Relaxed structures from a DFT study of interstitial O near the interface of Si2N2O on Si(001)

They can include metastable forms and reference structures, such as a clean host or a free molecule. Learned potentials proposed many of the starting structures, and made any amorphous part.

A periodic cell (H8N50O26Si161, charge -1, net moment 1 μB), relaxed in r2SCAN:
245
Lattice="11.5491 0 0 0 11.5491 0 -0.0578 0.2343 28.0609" pbc="T T T"
O 7.36 7.504 0.099
N 11.295 0.216 0.163
N 3.417 3.144 0.269
Si 9.468 3.916 0.716
Si 6.54 11.454 0.669
Si 5.027 3.396 0.757
Si 1.352 0.279 0.884
Si 1.372 7.747 0.912
Si 5.916 7.716 0.887
Si 9.679 0.094 0.983
Si 10.49 7.813 0.994
Si 2.093 3.97 1.109
O 5.097 4.661 1.727
Si 5.817 1.707 2.095
Si 9.643 5.882 2.082
Si 5.963 9.685 2.116
Si 1.887 9.79 2.05
Si 9.522 2.069 2.238
Si 1.974 5.959 2.345
Si 9.753 9.678 2.256
Si 1.674 2.057 2.389
Si 5.636 6.024 2.44
Si 3.888 9.802 3.388
Si 3.807 1.948 3.487
Si 7.727 5.908 3.529
Si 7.618 2.032 3.569
Si 11.512 5.784 3.58
Si 7.791 9.658 3.58
Si 0.085 9.756 3.627
Si 11.363 2.045 3.725
Si 3.782 6.063 3.813
Si 3.822 0.088 4.897
Si 7.695 0.08 4.911
Si 3.843 3.933 4.87
Si 7.673 3.974 4.901
Si 11.535 7.776 4.927
Si 11.508 0.092 5.016
Si 11.486 3.957 5.034
Si 7.707 7.779 4.977
Si 3.823 8.013 5.009
Si 1.918 0.104 6.307
Si 5.757 0.093 6.262
Si 9.576 0.076 6.34
Si 1.933 3.926 6.27
Si 5.746 3.968 6.257
Si 9.551 3.953 6.333
Si 1.887 7.846 6.332
Si 5.765 7.844 6.331
Si 9.626 7.792 6.337
Si 5.763 2.038 7.614
Si 1.933 5.857 7.62
Si 5.736 5.871 7.646
Si 1.922 2.031 7.657
Si 9.588 2.022 7.673
Si 9.589 5.859 7.691
Si 9.585 9.717 7.705
Si 1.881 9.754 7.695
Si 5.764 9.763 7.684
Si -0.016 2.029 9.007
Si 3.849 2.049 8.999
Si 7.66 2.03 9.019
Si 0.007 5.825 8.993
Si 3.819 5.84 9.02
Si 7.652 5.852 9.032
Si 3.828 9.745 9.035
Si 7.663 9.749 9.068
Si 11.521 9.738 9.056
Si 0.001 7.75 10.332
Si 3.826 7.777 10.338
Si -0.016 0.133 10.392
Si 7.664 0.144 10.419
Si 3.838 0.154 10.378
Si -0.004 3.926 10.41
Si 3.818 3.926 10.425
Si 7.664 3.923 10.421
Si 7.647 7.784 10.363
Si 9.613 7.746 11.645
Si 9.613 0.131 11.742
Si 1.919 0.189 11.737
Si 5.722 7.739 11.71
Si 1.917 7.777 11.698
Si 5.732 0.149 11.778
Si 1.896 3.917 11.82
Si 5.736 3.896 11.795
Si 9.613 3.909 11.77
Si 5.697 9.691 12.986
Si 9.625 9.673 12.953
Si 1.909 9.76 12.957
Si 5.751 5.829 13.118
Si 1.926 5.887 13.117
Si 9.577 5.874 13.064
Si 9.658 2.002 13.189
Si 1.893 2.017 13.271
Si 5.723 2.026 13.26
Si 7.667 9.553 14.209
Si 3.776 9.708 14.342
Si 0.003 9.835 14.281
Si 11.497 5.998 14.393
Si 7.735 1.951 14.536
Si 3.855 5.811 14.512
Si 7.68 5.786 14.477
Si -0.03 2.049 14.701
Si 3.793 1.999 14.716
Si 7.659 11.378 15.595
Si 3.784 7.812 15.721
Si 7.601 7.758 15.736
Si -0.016 8.003 15.665
Si 7.825 3.897 15.91
Si 0.006 4.193 15.851
Si 3.798 11.453 15.911
Si 11.44 11.499 15.944
Si 3.81 4.014 16.087
Si 9.564 8.225 16.904
Si 5.846 10.694 16.888
Si 1.86 7.868 17.077
Si 5.653 8.182 17.065
Si 5.897 3.673 17.221
Si 9.367 11.122 17.162
Si 9.744 4.422 17.321
Si 1.806 4.646 17.32
Si 1.828 11.104 17.253
O 9.285 1.015 17.993
N 1.694 6.305 18.027
N 1.911 9.445 17.982
N 9.108 9.593 18.055
N 6.081 2.194 18.262
H 10.084 3.359 18.293
O 5.32 7.268 18.436
O 1.505 3.506 18.489
Si 9.775 6.581 18.456
N 1.928 0.654 18.607
N 6.309 4.693 18.625
Si 6.152 0.494 18.714
N 8.264 7.15 19.085
Si 1.73 2.201 19.411
Si 5.504 5.975 19.422
Si 8.845 1.459 19.476
Si 6.64 3.263 19.502
Si 8.305 8.844 19.472
N 11.025 7.041 19.643
N 4.856 11.203 19.596
Si 3.315 0.336 19.707
Si 1.119 6.552 19.675
Si 1.66 9.448 19.683
N 7.496 0.474 19.864
H 7.919 6.668 19.91
O 6.82 9.378 19.926
N 3.374 2.043 19.963
N 8.238 3.015 19.966
N 4.11 5.133 19.998
O 0.082 9.651 20.031
N 2.11 7.903 20.34
O 10.119 1.162 20.434
N 2.525 10.62 20.607
Si 4.118 3.406 20.659
Si 10.851 8.394 20.72
Si 5.51 9.997 20.734
O 5.71 3.118 20.844
N 1.338 5.307 20.775
O 6.278 6.464 20.831
N 0.803 2.482 20.924
N 9.231 8.774 20.941
Si 2.996 5.463 21.241
N 4.729 8.575 21.427
Si 7.489 0.325 21.578
Si 10.842 2.062 21.577
Si 8.426 3.257 21.681
O 10.039 3.488 21.781
Si 1.333 3.894 21.773
Si 3.079 8.113 21.808
N 3.052 3.867 21.869
N 6.023 11.121 21.972
H 7.689 4.429 22.133
Si 5.91 7.44 22.105
O -0.014 8.186 22.184
Si 2.417 10.758 22.28
N 8.709 10.966 22.323
N 8.03 1.759 22.48
N 3.052 6.565 22.522
Si 8.686 9.283 22.477
N 7.164 8.474 22.742
O 3.603 11.71 22.733
O 1.057 11.385 22.835
N 2.601 9.241 22.989
Si 5.133 0.299 23.209
N 10.742 1.409 23.194
Si 9.13 0.703 23.395
N 5.156 2.011 23.365
H 6.027 2.522 23.405
N 0.79 4.254 23.415
N 5.38 6.369 23.462
H 6.771 8.835 23.614
Si 11.111 8.072 23.746
Si 0.789 1.055 23.872
N 2.167 2.103 23.922
O 7.954 6.084 23.861
N 10.538 6.499 23.942
N 9.741 9.12 23.906
Si 3.773 5.946 23.995
Si 3.843 2.565 24.271
N 3.476 4.28 24.44
Si 11.314 5.094 24.416
Si 1.86 3.651 24.647
Si 6.533 5.953 24.601
Si 2.218 9.346 24.649
Si 9.212 5.946 24.825
N 0.892 8.21 24.848
N 5.426 11.309 24.794
H 1.83 10.693 24.948
N 8.524 11.552 24.888
N 9.865 4.351 25.008
H 5.23 10.361 25.09
O 6.576 4.438 25.173
Si 9.198 10.02 25.271
O 0.533 0.664 25.425
N 3.22 6.761 25.415
O 3.482 9.269 25.739
O 6.427 7.068 25.792
N 4.065 1.975 25.918
N 0.686 5.511 25.86
Si 1.522 6.969 25.877
Si 5.399 0.926 26.05
N 6.844 1.915 26.098
O 8.05 9.174 26.069
O 8.918 6.683 26.245
N 9.778 1.733 26.31
N 1.547 3.171 26.289
O 10.389 10.469 26.29
Si 8.246 0.961 26.35
Si 9.744 3.429 26.438
Si 10.956 0.461 26.538
Si 6.868 3.579 26.544
Si 7.692 7.695 26.602
Si 3.565 7.919 26.663
Si 2.84 2.3 27.066
Si 0.783 4.387 27.243
N 8.338 3.872 27.346
N 1.997 7.661 27.389
O 5.694 4.107 27.469
O 5.438 11.635 27.453
H 10.02 8.196 27.646
O 2.322 0.879 27.706
N 10.76 3.997 27.686
O 4.721 7.997 27.756
N 8.132 0.272 27.984

A periodic cell (H8N50O26Si161, charge -1, net moment 1 μB), relaxed in r2SCAN:
245
Lattice="11.5491 0 0 0 11.5491 0 -0.0578 0.2343 28.0609" pbc="T T T"
N 11.305 0.233 0.14
O 7.354 7.481 0.109
N 3.492 3.386 0.327
Si 9.421 3.709 0.545
Si 6.528 11.489 0.674
Si 1.359 0.363 0.887
Si 5.105 3.712 0.904
Si 5.891 7.641 0.871
Si 1.361 7.82 0.914
Si 9.686 0.139 0.975
Si 2.05 4.054 1.116
O 9.187 5.175 1.119
Si 10.495 7.976 1.06
Si 1.905 9.855 2.043
Si 5.791 1.827 2.099
Si 5.957 9.663 2.104
Si 9.508 2.085 2.246
Si 5.6 5.733 2.193
Si 9.588 6.213 2.324
Si 9.749 9.793 2.306
Si 1.659 2.124 2.398
Si 1.896 6.016 2.359
Si 3.898 9.799 3.382
Si 3.79 1.957 3.484
Si 7.6 2.058 3.581
Si 7.587 5.958 3.577
Si 7.765 9.687 3.598
Si 0.106 9.813 3.638
Si 11.352 2.099 3.731
Si 11.493 5.85 3.669
Si 3.815 5.963 3.674
Si 3.82 0.088 4.892
Si 7.679 0.109 4.922
Si 3.817 3.922 4.872
Si 7.66 4.003 4.915
Si 3.853 7.932 4.917
Si 11.51 0.142 5.027
Si 7.634 7.821 5.014
Si 11.537 7.842 4.965
Si 11.47 3.988 5.07
Si 1.923 0.123 6.311
Si 5.742 0.118 6.272
Si 9.568 0.098 6.341
Si 1.922 3.932 6.288
Si 5.726 3.982 6.261
Si 1.927 7.837 6.302
Si 9.595 7.81 6.334
Si 9.532 3.977 6.353
Si 5.717 7.872 6.357
Si 5.747 2.058 7.625
Si 1.927 5.868 7.624
Si 1.921 2.039 7.672
Si 9.575 2.037 7.681
Si 5.719 5.885 7.651
Si 9.577 5.884 7.702
Si 9.569 9.734 7.704
Si 1.897 9.752 7.673
Si 5.734 9.791 7.697
Si 7.648 2.042 9.025
Si 11.525 2.037 9.011
Si 3.842 2.062 9.015
Si 0 5.838 8.996
Si 3.808 5.851 9.03
Si 7.637 5.866 9.036
Si 11.525 9.734 9.034
Si 3.813 9.768 9.053
Si 7.646 9.76 9.067
Si -0.003 7.76 10.334
Si 3.817 7.79 10.344
Si -0.019 0.13 10.381
Si 3.828 0.17 10.395
Si 7.652 0.153 10.421
Si -0.011 3.934 10.412
Si 3.809 3.94 10.436
Si 7.655 3.935 10.425
Si 7.636 7.797 10.367
Si 9.605 7.753 11.644
Si 9.608 0.132 11.735
Si 1.906 0.196 11.743
Si 5.713 7.748 11.716
Si 1.909 7.785 11.704
Si 5.725 0.155 11.787
Si 1.887 3.923 11.826
Si 5.73 3.904 11.801
Si 9.605 3.915 11.769
Si 5.693 9.698 12.993
Si 9.618 9.678 12.954
Si 1.903 9.767 12.962
Si 5.745 5.835 13.122
Si 1.92 5.893 13.122
Si 9.571 5.879 13.063
Si 9.653 2.003 13.184
Si 1.885 2.023 13.276
Si 5.719 2.033 13.265
Si 7.663 9.558 14.215
Si 3.772 9.71 14.347
Si -0.005 9.836 14.283
Si 11.49 5.998 14.393
Si 7.732 1.952 14.537
Si 3.851 5.811 14.518
Si 7.675 5.79 14.477
Si 3.789 2.001 14.72
Si 11.511 2.049 14.702
Si 7.656 11.382 15.602
Si 3.783 7.812 15.723
Si 7.597 7.76 15.737
Si -0.021 8.001 15.663
Si 0.003 4.191 15.85
Si 7.821 3.899 15.908
Si 3.797 11.455 15.915
Si 11.435 11.499 15.944
Si 3.812 4.012 16.094
Si 9.561 8.222 16.903
Si 5.843 10.695 16.898
Si 1.856 7.863 17.071
Si 5.651 8.182 17.07
Si 5.902 3.67 17.231
Si 1.825 11.104 17.249
Si 9.366 11.12 17.166
Si 9.739 4.418 17.318
Si 1.803 4.64 17.318
O 9.292 1.009 18.006
N 1.692 6.299 18.022
N 1.906 9.441 17.972
N 9.104 9.588 18.055
N 6.093 2.192 18.271
H 10.073 3.354 18.29
Si 9.77 6.573 18.449
O 5.323 7.263 18.44
O 1.496 3.504 18.49
N 1.928 0.653 18.602
N 6.321 4.69 18.635
Si 6.156 0.492 18.726
N 8.259 7.141 19.08
Si 1.731 2.198 19.409
Si 5.51 5.972 19.427
Si 8.854 1.45 19.489
Si 6.652 3.259 19.513
Si 8.302 8.835 19.469
N 11.022 7.026 19.636
N 4.86 11.205 19.612
Si 3.316 0.332 19.706
Si 1.118 6.542 19.67
Si 1.652 9.44 19.671
N 7.5 0.469 19.875
H 7.921 6.661 19.909
O 6.821 9.374 19.929
N 3.378 2.043 19.952
N 8.249 3.006 19.983
N 4.113 5.129 19.995
O 0.074 9.638 20.018
N 2.109 7.897 20.33
O 10.128 1.151 20.446
N 2.512 10.613 20.59
Si 4.123 3.401 20.654
Si 10.848 8.38 20.71
Si 5.516 9.995 20.743
O 5.714 3.113 20.85
N 1.341 5.3 20.774
O 6.276 6.46 20.841
N 0.811 2.471 20.933
N 9.228 8.755 20.936
Si 3 5.459 21.238
N 4.73 8.574 21.428
Si 7.5 0.314 21.588
Si 10.854 2.042 21.594
Si 8.441 3.241 21.7
O 10.054 3.47 21.799
Si 1.343 3.888 21.77
Si 3.078 8.111 21.796
N 3.058 3.862 21.864
N 6.038 11.107 21.991
H 7.7 4.41 22.149
Si 5.909 7.44 22.114
O -0.01 8.175 22.171
Si 2.418 10.757 22.261
N 8.732 10.952 22.309
N 8.045 1.742 22.499
N 3.05 6.566 22.516
Si 8.687 9.27 22.469
N 7.169 8.462 22.749
O 3.609 11.724 22.664
O 1.073 11.39 22.841
N 2.599 9.243 22.977
Si 5.118 0.29 23.206
N 10.759 1.389 23.217
Si 9.141 0.671 23.406
N 5.176 1.998 23.379
H 6.061 2.484 23.428
N 0.823 4.254 23.424
N 5.37 6.39 23.479
H 6.787 8.817 23.627
Si 11.102 8.049 23.728
Si 0.821 1.052 23.89
N 2.208 2.094 23.942
O 7.928 6.028 23.866
N 10.522 6.477 23.907
N 9.738 9.093 23.893
Si 3.765 5.958 23.995
Si 3.887 2.582 24.295
N 3.505 4.289 24.421
Si 11.322 5.091 24.4
Si 1.902 3.647 24.639
Si 6.508 5.918 24.613
Si 2.197 9.331 24.63
Si 9.207 5.907 24.801
N 0.879 8.193 24.831
N 5.322 11.289 24.802
N 9.875 4.31 24.929
H 1.798 10.668 24.947
N 8.476 11.477 24.87
H 5.074 10.351 25.094
O 6.492 4.389 25.158
Si 9.196 9.973 25.265
N 3.186 6.742 25.428
O 0.593 0.673 25.454
O 3.465 9.254 25.715
O 6.436 7.012 25.822
N 0.608 5.541 25.887
Si 1.487 6.968 25.89
N 4.121 2.057 25.967
Si 5.371 0.902 26.058
N 6.819 1.858 26.064
O 8.079 9.115 26.087
N 9.78 1.641 26.194
O 8.93 6.625 26.236
Si 8.228 0.914 26.322
N 1.638 3.249 26.303
Si 9.762 3.329 26.307
O 10.414 10.436 26.253
Si 10.973 0.422 26.513
Si 6.829 3.521 26.514
Si 7.709 7.637 26.62
Si 3.541 7.917 26.657
Si 2.939 2.456 27.136
N 8.353 3.715 27.204
Si 0.749 4.384 27.231
N 1.972 7.683 27.394
O 5.424 11.618 27.464
N 10.762 3.829 27.602
O 5.812 4.169 27.557
O 4.71 8.014 27.733
H 9.928 8.176 27.736
O 2.393 1.046 27.79
N 8.131 0.29 27.984

A periodic cell (H8N50O26Si161, charge -2), relaxed in r2SCAN:
245
Lattice="11.5491 0 0 0 11.5491 0 -0.0578 0.2343 28.0609" pbc="T T T"
O 7.356 7.504 0.1
N 11.292 0.219 0.161
N 3.414 3.141 0.266
Si 9.464 3.916 0.721
Si 6.542 11.466 0.677
Si 5.024 3.4 0.754
Si 1.349 0.276 0.887
Si 1.368 7.745 0.913
Si 5.914 7.728 0.895
Si 9.676 0.095 0.987
Si 10.492 7.812 0.995
Si 2.092 3.968 1.113
O 5.091 4.689 1.689
Si 1.883 9.788 2.05
Si 5.814 1.718 2.099
Si 9.646 5.882 2.08
Si 5.96 9.698 2.116
Si 9.522 2.071 2.24
Si 1.972 5.96 2.345
Si 9.749 9.677 2.255
Si 1.674 2.054 2.39
Si 5.635 6.031 2.44
Si 3.887 9.802 3.384
Si 3.805 1.956 3.49
Si 7.727 5.907 3.523
Si 7.618 2.035 3.571
Si 11.511 5.789 3.58
Si 7.79 9.663 3.577
Si 0.082 9.754 3.627
Si 11.363 2.041 3.725
Si 3.782 6.062 3.815
Si 3.821 0.09 4.896
Si 7.694 0.082 4.913
Si 3.839 3.937 4.879
Si 7.673 3.977 4.903
Si 11.533 7.777 4.934
Si 11.508 0.091 5.019
Si 11.486 3.957 5.033
Si 7.705 7.78 4.974
Si 3.825 8.015 5.01
Si 1.919 0.105 6.309
Si 5.756 0.095 6.264
Si 9.575 0.078 6.342
Si 1.928 3.931 6.276
Si 5.747 3.969 6.26
Si 9.553 3.953 6.334
Si 1.889 7.848 6.333
Si 5.766 7.843 6.333
Si 9.623 7.793 6.338
Si 5.763 2.038 7.616
Si 1.929 5.861 7.623
Si 5.738 5.872 7.647
Si 1.922 2.033 7.658
Si 9.59 2.023 7.673
Si 9.589 5.861 7.689
Si 9.584 9.718 7.702
Si 1.887 9.756 7.694
Si 5.765 9.763 7.683
Si -0.015 2.03 9.011
Si 7.662 2.03 9.021
Si 3.85 2.051 9.001
Si 0.004 5.83 8.996
Si 3.819 5.84 9.021
Si 7.653 5.85 9.032
Si 3.831 9.746 9.037
Si 7.664 9.749 9.067
Si 11.522 9.739 9.052
Si 0.001 7.755 10.336
Si 3.828 7.778 10.34
Si -0.012 0.132 10.394
Si 7.666 0.143 10.42
Si 3.84 0.154 10.38
Si -0.004 3.929 10.414
Si 3.818 3.927 10.428
Si 7.666 3.924 10.424
Si 7.649 7.784 10.364
Si 9.613 7.747 11.649
Si 9.614 0.13 11.742
Si 1.922 0.19 11.738
Si 5.724 7.737 11.711
Si 1.918 7.778 11.7
Si 5.735 0.15 11.776
Si 1.897 3.918 11.82
Si 5.737 3.895 11.794
Si 9.614 3.908 11.77
Si 5.699 9.691 12.986
Si 9.624 9.674 12.956
Si 1.912 9.762 12.959
Si 5.753 5.827 13.118
Si 1.929 5.887 13.117
Si 9.58 5.872 13.066
Si 9.66 2.002 13.188
Si 1.894 2.018 13.271
Si 5.725 2.026 13.258
Si 7.666 9.554 14.215
Si 3.78 9.707 14.346
Si 0.004 9.833 14.283
Si 11.502 5.995 14.395
Si 7.736 1.951 14.538
Si 3.857 5.811 14.515
Si 7.682 5.785 14.48
Si -0.029 2.047 14.704
Si 3.796 2 14.719
Si 7.658 11.382 15.598
Si 3.787 7.811 15.724
Si 7.601 7.757 15.738
Si -0.015 8 15.665
Si 7.828 3.896 15.911
Si 0.011 4.188 15.854
Si 3.8 11.456 15.913
Si 11.441 11.498 15.945
Si 3.812 4.014 16.088
Si 9.566 8.225 16.903
Si 5.845 10.691 16.889
Si 1.862 7.867 17.075
Si 5.654 8.184 17.067
Si 5.897 3.67 17.217
Si 9.368 11.12 17.16
Si 9.746 4.424 17.319
Si 1.81 4.647 17.317
Si 1.829 11.104 17.251
O 9.286 1.013 17.998
N 1.694 6.305 18.031
N 1.912 9.445 17.986
N 9.106 9.593 18.06
N 6.08 2.192 18.267
H 10.08 3.366 18.3
O 5.321 7.267 18.441
O 1.512 3.51 18.495
Si 9.774 6.582 18.455
N 1.928 0.653 18.61
N 6.309 4.691 18.627
Si 6.151 0.491 18.713
N 8.264 7.149 19.09
Si 1.732 2.202 19.41
Si 5.505 5.974 19.421
Si 8.844 1.458 19.477
Si 6.637 3.261 19.503
Si 8.305 8.844 19.471
N 11.024 7.042 19.647
N 4.855 11.204 19.601
Si 3.314 0.335 19.708
Si 1.118 6.552 19.675
Si 1.661 9.448 19.683
N 7.495 0.472 19.867
H 7.923 6.667 19.917
O 6.82 9.377 19.934
N 3.374 2.042 19.968
N 8.236 3.012 19.97
N 4.11 5.133 20.002
O 0.083 9.652 20.037
N 2.11 7.903 20.344
O 10.117 1.162 20.437
N 2.525 10.619 20.61
Si 4.117 3.406 20.66
Si 10.851 8.393 20.721
Si 5.509 9.998 20.736
O 5.709 3.119 20.848
N 1.337 5.308 20.779
O 6.276 6.462 20.834
N 0.801 2.483 20.925
N 9.231 8.774 20.944
Si 2.994 5.464 21.241
N 4.728 8.575 21.43
Si 7.488 0.324 21.579
Si 10.841 2.063 21.578
Si 8.424 3.255 21.683
O 10.036 3.488 21.783
Si 1.333 3.895 21.774
Si 3.077 8.113 21.809
N 3.05 3.868 21.871
N 6.022 11.12 21.976
H 7.688 4.426 22.137
Si 5.909 7.44 22.106
O -0.014 8.186 22.187
Si 2.415 10.757 22.282
N 8.709 10.965 22.324
N 8.028 1.757 22.483
N 3.053 6.565 22.523
Si 8.686 9.282 22.478
N 7.163 8.474 22.745
O 3.602 11.707 22.74
O 1.056 11.386 22.835
N 2.598 9.24 22.991
Si 5.132 0.298 23.212
N 10.741 1.409 23.195
Si 9.129 0.701 23.397
N 5.152 2.011 23.366
H 6.023 2.521 23.41
N 0.789 4.255 23.416
N 5.38 6.369 23.462
H 6.774 8.83 23.62
Si 11.111 8.071 23.748
Si 0.787 1.056 23.873
N 2.163 2.105 23.921
O 7.955 6.086 23.86
N 10.538 6.499 23.944
N 9.741 9.119 23.907
Si 3.773 5.946 23.996
Si 3.839 2.564 24.273
N 3.474 4.28 24.442
Si 11.314 5.094 24.418
Si 6.533 5.952 24.601
Si 1.857 3.653 24.652
Si 2.216 9.344 24.651
Si 9.211 5.946 24.826
N 0.892 8.207 24.85
N 5.426 11.307 24.797
N 8.523 11.549 24.887
N 9.865 4.352 25.006
H 1.823 10.689 24.951
H 5.222 10.361 25.092
O 6.577 4.436 25.166
Si 9.198 10.018 25.272
O 0.531 0.662 25.425
N 3.222 6.762 25.415
O 3.483 9.269 25.736
O 6.429 7.066 25.792
N 4.061 1.97 25.917
N 0.69 5.507 25.858
Si 1.524 6.966 25.88
Si 5.399 0.926 26.052
N 6.844 1.913 26.086
O 8.049 9.171 26.067
O 8.917 6.681 26.246
Si 8.245 0.961 26.35
N 9.777 1.734 26.301
N 1.542 3.168 26.29
O 10.391 10.469 26.287
Si 9.741 3.429 26.438
Si 10.954 0.462 26.54
Si 6.868 3.575 26.539
Si 7.691 7.693 26.606
Si 3.566 7.921 26.665
Si 2.836 2.296 27.068
Si 0.781 4.385 27.248
N 8.335 3.872 27.34
N 1.999 7.661 27.389
O 5.683 4.091 27.453
O 5.44 11.643 27.456
H 10.012 8.202 27.648
O 2.317 0.875 27.702
N 10.756 3.998 27.683
O 4.725 8.003 27.752
N 8.132 0.276 27.98

A periodic cell (H8N50O26Si161, charge -2), relaxed in r2SCAN:
245
Lattice="11.5491 0 0 0 11.5491 0 -0.0578 0.2343 28.0609" pbc="T T T"
N 11.303 0.238 0.137
O 7.351 7.483 0.11
N 3.49 3.388 0.319
Si 9.421 3.711 0.548
Si 6.532 11.492 0.684
Si 1.358 0.363 0.89
Si 5.101 3.708 0.909
Si 5.888 7.641 0.879
Si 1.356 7.823 0.918
Si 9.685 0.143 0.978
Si 2.052 4.054 1.12
O 9.2 5.186 1.103
Si 10.492 7.984 1.062
Si 1.903 9.858 2.042
Si 5.786 1.824 2.101
Si 5.95 9.667 2.103
Si 9.504 2.09 2.247
Si 5.601 5.729 2.193
Si 9.587 6.216 2.322
Si 9.748 9.799 2.309
Si 1.659 2.125 2.398
Si 1.895 6.019 2.36
Si 3.897 9.8 3.378
Si 3.788 1.965 3.487
Si 7.596 2.061 3.58
Si 7.587 5.955 3.573
Si 7.761 9.69 3.594
Si 0.106 9.815 3.639
Si 11.35 2.099 3.73
Si 11.492 5.852 3.668
Si 3.815 5.964 3.675
Si 3.819 0.09 4.891
Si 7.677 0.111 4.922
Si 3.812 3.926 4.88
Si 7.657 4.003 4.919
Si 3.854 7.935 4.92
Si 11.51 0.144 5.03
Si -0.011 7.842 4.968
Si 7.635 7.822 5.012
Si 11.468 3.989 5.07
Si 1.924 0.125 6.314
Si 5.741 0.119 6.273
Si 9.567 0.099 6.342
Si 1.918 3.937 6.294
Si 5.723 3.983 6.266
Si 1.929 7.836 6.305
Si 9.595 7.811 6.333
Si 9.53 3.977 6.354
Si 5.718 7.87 6.358
Si 5.745 2.057 7.625
Si 1.921 5.872 7.628
Si 1.919 2.041 7.674
Si 9.576 2.038 7.682
Si 5.719 5.887 7.652
Si 9.575 5.886 7.699
Si 9.57 9.734 7.7
Si 1.899 9.754 7.671
Si 5.737 9.79 7.694
Si 7.647 2.042 9.027
Si 11.524 2.038 9.016
Si 3.841 2.063 9.017
Si -0.005 5.842 9.001
Si 3.806 5.851 9.031
Si 7.637 5.865 9.036
Si 11.526 9.736 9.033
Si 3.815 9.767 9.05
Si 7.649 9.758 9.066
Si -0.005 7.765 10.339
Si 3.817 7.791 10.346
Si -0.017 0.13 10.385
Si 3.83 0.167 10.395
Si 7.654 0.151 10.422
Si -0.012 3.938 10.416
Si 3.809 3.94 10.439
Si 7.656 3.936 10.428
Si 7.638 7.795 10.369
Si 9.605 7.754 11.649
Si 9.608 0.131 11.735
Si 1.909 0.196 11.743
Si 5.714 7.746 11.716
Si 1.91 7.785 11.705
Si 5.728 0.154 11.785
Si 1.887 3.923 11.825
Si 5.73 3.903 11.8
Si 9.605 3.913 11.77
Si 5.694 9.697 12.994
Si 9.616 9.679 12.957
Si 1.905 9.768 12.964
Si 5.746 5.834 13.121
Si 1.923 5.892 13.121
Si 9.574 5.877 13.065
Si 9.655 2.003 13.184
Si 1.887 2.024 13.276
Si 5.72 2.032 13.263
Si 7.662 9.558 14.221
Si -0.004 9.834 14.285
Si 11.495 5.994 14.396
Si 3.775 9.709 14.351
Si 7.732 1.952 14.539
Si 3.852 5.81 14.521
Si 7.676 5.789 14.479
Si 3.791 2.001 14.724
Si 11.512 2.046 14.705
Si 7.654 11.386 15.605
Si 3.786 7.812 15.726
Si 7.597 7.758 15.739
Si -0.02 7.998 15.664
Si 7.823 3.898 15.909
Si 0.007 4.184 15.853
Si 3.798 11.458 15.917
Si 11.436 11.497 15.946
Si 3.814 4.012 16.095
Si 9.563 8.221 16.902
Si 5.842 10.691 16.897
Si 1.858 7.862 17.069
Si 5.652 8.184 17.072
Si 5.902 3.666 17.227
Si 1.825 11.103 17.247
Si 9.366 11.118 17.164
Si 9.741 4.418 17.315
Si 1.806 4.64 17.315
O 9.292 1.006 18.01
N 1.692 6.299 18.027
N 1.907 9.441 17.976
N 9.102 9.587 18.059
N 6.091 2.189 18.276
H 10.069 3.361 18.298
Si 9.769 6.574 18.448
O 5.323 7.262 18.445
O 1.503 3.507 18.497
N 1.927 0.651 18.606
N 6.319 4.686 18.637
Si 6.154 0.488 18.725
N 8.258 7.139 19.086
Si 1.732 2.198 19.408
Si 5.51 5.969 19.426
Si 8.851 1.448 19.49
Si 6.648 3.257 19.514
Si 8.302 8.835 19.468
N 11.021 7.027 19.641
N 4.859 11.204 19.618
Si 3.314 0.33 19.706
Si 1.117 6.542 19.67
Si 1.653 9.439 19.671
N 7.499 0.467 19.878
H 7.925 6.66 19.917
O 6.822 9.371 19.939
N 3.377 2.04 19.958
N 8.245 3.002 19.987
N 4.112 5.128 19.998
O 0.075 9.639 20.024
N 2.108 7.897 20.334
O 10.125 1.15 20.449
N 2.512 10.611 20.594
Si 4.121 3.401 20.655
Si 10.848 8.38 20.712
Si 5.515 9.995 20.746
N 1.338 5.302 20.778
O 6.273 6.456 20.845
N 0.809 2.471 20.933
O 5.712 3.113 20.854
N 9.228 8.755 20.938
Si 2.998 5.459 21.239
N 4.729 8.573 21.432
Si 7.498 0.313 21.59
Si 10.852 2.042 21.595
Si 8.438 3.239 21.701
O 10.051 3.468 21.801
Si 1.341 3.888 21.77
Si 3.077 8.11 21.798
N 3.055 3.861 21.865
N 6.037 11.105 21.996
Si 5.908 7.438 22.115
H 7.699 4.408 22.152
O -0.01 8.177 22.174
Si 2.417 10.754 22.264
N 8.731 10.952 22.31
N 8.042 1.741 22.502
N 3.05 6.565 22.517
Si 8.686 9.269 22.47
O 3.608 11.72 22.672
N 7.17 8.458 22.753
O 1.073 11.389 22.843
N 2.598 9.241 22.98
Si 5.118 0.288 23.21
N 10.757 1.388 23.216
Si 9.139 0.671 23.408
N 5.173 1.997 23.379
H 6.059 2.481 23.433
N 0.821 4.254 23.425
N 5.369 6.39 23.481
H 6.795 8.802 23.638
Si 11.1 8.049 23.73
Si 0.819 1.052 23.89
N 2.206 2.094 23.941
O 7.926 6.025 23.868
N 10.52 6.478 23.907
N 9.736 9.093 23.894
Si 3.763 5.958 23.997
Si 3.885 2.58 24.298
N 3.503 4.288 24.421
Si 11.321 5.092 24.403
Si 1.899 3.646 24.64
Si 6.508 5.917 24.615
Si 2.195 9.329 24.633
Si 9.206 5.907 24.803
N 0.877 8.192 24.833
N 5.322 11.289 24.806
N 9.874 4.311 24.93
H 1.797 10.666 24.949
N 8.472 11.476 24.87
H 5.074 10.352 25.098
O 6.489 4.389 25.16
Si 9.194 9.974 25.266
N 3.184 6.743 25.428
O 0.592 0.672 25.453
O 3.464 9.253 25.717
O 6.438 7.012 25.821
N 0.607 5.54 25.888
Si 1.486 6.968 25.894
N 4.118 2.055 25.967
Si 5.371 0.903 26.062
N 6.818 1.86 26.06
O 8.076 9.114 26.085
N 9.779 1.642 26.185
O 8.931 6.627 26.236
O 10.414 10.437 26.249
Si 8.227 0.914 26.323
N 1.633 3.247 26.301
Si 9.761 3.329 26.308
Si 10.971 0.424 26.514
Si 6.828 3.52 26.517
Si 7.709 7.638 26.624
Si 3.539 7.917 26.661
Si 2.936 2.456 27.137
N 8.352 3.717 27.203
Si 0.749 4.383 27.235
N 1.97 7.683 27.395
O 5.428 11.622 27.467
N 10.761 3.825 27.6
O 5.808 4.164 27.558
O 4.712 8.011 27.73
H 9.92 8.186 27.739
O 2.388 1.045 27.785
N 8.134 0.29 27.979
